- ScFeAl2 [P4/mmm], (110) surface, 8.3 Å film: LDA vacuum work function 4.08 eV
- MgAs2, (001)-oriented film, about 8 Å thick, with Bi for the outermost As: r2SCAN-L electron affinity χ 3.21 eV
- CoNi3 [P63/mmc]: r2SCAN theoretical density 9.212 g/cm^3, mean nearest-neighbour (NN) spacing 2.459 angstrom, length of lattice vector a 4.922 angstrom, unit-cell edge length c 4.038 angstrom, Co–neighbour distance averaged over the 12 closest atoms 2.465 angstrom
- CuNa2As [Cmcm]: HSEsol V/N 20.6 A^3/atom
- Al3FeZr3Si2(10-10) [P-62m], 11.4 Å film: PET-OMat-S (machine-learned potential) surface energy per unit area 1.53 J/m²
- SnTi2Ba3O9 [Cmm2], neutral Sn antisite on the Ti site (Sn_Ti), 30-atom cell, from the pure elements: SOGGA (remark: doubtful: it includes the strain energy of another functional's geometry) ΔE_f 4.43 eV
- Zn6Pt3Ba2(10-10) [P-62m], 13.5 Å film: r2SCAN surface energy per unit area 0.71 J/m²
- Ga8Ag3CuV2Zr2 [Fmm2]: r2SCAN+D3(BJ)-ATM magnetization M 0.24 μB/atom
- Ir3InAl2 [P4/mmm], (110) surface, 6.3 Å film: r2SCAN+rVV10 (remark: doubtful: it includes the strain energy of another functional's geometry) surface energy per unit area 2.33 J/m²
- In2BaSb [P4mm], neutral In vacancy (V_In), 32-atom cell: r2SCAN+SOC density of states N(E) averaged over approximately E_F ± 0.4 eV 0.251 states/eV per atom
- TaLaGe(100) [P4/nmm], 6.1 Å film: BEEF-vdW density of states N(E) averaged over approximately E_F ± 0.2 eV 1.270 states/eV per atom
- Ta3NbNi16Al4 [P-43m]: PET-OMat-S (machine-learned potential) highest Γ-point phonon frequency of the simulation cell 421.3 cm⁻¹
- Cd4NbTa5 [Cmmm]: MS-PBEl (remark: doubtful: it includes the strain energy of another functional's geometry) ΔE_mix vs. I4/mmm Ta3Cd2 and I4/mmm Nb3Cd2 1.095 meV/atom
- Nb2TaSi6(001) [C222], 6.6 Å film: WC (remark: doubtful: it includes the strain energy of another functional's geometry) surface energy per unit area 2.51 J/m²
- OsTl2NiO6 [Fm-3m]: r2SCAN (remark: not the ground state) highest spin moment of any atom 1.740 μB
- Ta4V2TiHf3C10 [Pm]: PBEsol formation energy from the elements -0.75 eV/atom
- Al6Cu2AgNi [P3m1]: vdW-DF3-opt1 density of states N(E) averaged over approximately E_F ± 0.2 eV 0.285 states/eV per atom
- Pt3Sn2SSe9 [P3m1]: rVV10 density of states N(E) averaged over approximately E_F ± 0.4 eV 0.223 states/eV per atom
- thortveitite-type indium disilicate: LDA (remark: doubtful: it includes the strain energy of another functional's geometry) formation energy from the elements -2.54 eV/atom
- Bi2STeI2, neutral Bi vacancy (V_Bi) (next to 3 I, 2 S and 1 Te) in a sheet, 36-atom cell, from the pure elements: r2SCAN ΔE_f 2.29 eV
- FeTa4P [P4/mcc], W replacing Ta (W_Ta), 1 in 16: r2SCAN+SOC substitution energy E_sub 0.56 eV
- RhZnMgO4 [Imma], Al replacing Zn (Al_Zn), 1 in 4: r2SCAN length of lattice vector a 5.866 angstrom, b lattice parameter 6.026 angstrom, unit-cell edge length c 8.363 angstrom, average of the 4 shortest interatomic distances from the doping site 1.816 angstrom, relative change in mean atomic volume -1.667 %
- Zn2RuY(100) [I4/mmm], 8.0 Å film: PET-OMat-S (machine-learned potential) surface energy per unit area 1.15 J/m²
- rock-salt vanadium nitride: MN12-L density of states N(E) averaged over approximately E_F ± 0.4 eV 0.820 states/eV per atom